First-principles data

| formula | symmetry | case | functional | remark | result |
|---|---|---|---|---|---|
| La8PbSn5 | I-4 | - | MACE-MPA-0 (machine-learned potential) | - | GH 23.34 GPa; E_VRH 57.80 GPa; maximum zone-centre phonon frequency ω_max of the modelled cell 109.6 cm^-1; energy of mixing ΔE_mix (reference states: La4Pb3 and La4Sn3, both in space group I-43d) 0.029 meV per atom; ν (Hill average) 0.238; polycrystalline P-wave velocity 3.178 km/s |
| TiCo5In2N2 | I4/mmm | - | SevenNet-l3i5 (machine-learned potential) | - | aggregate shear-wave velocity VS 2.563 km/s; θD from elastic constants 377.2 K |
| RhCo | R-3m | (10-11) surface, 6.7 Å film | r²SCAN | - | mean density of states in a window of roughly ±0.2 eV centred on EF 1.258 states/eV per atom; spin polarization P close to the Fermi level -28.62 %; largest local magnetic moment (spin contribution) 2.141 μ_B |
| GaAlO3 | R-3 | (0001) surface, 8.9 Å film | LDA | doubtful: it includes the strain energy of another functional's geometry | surface energy 1.24 J/m2 |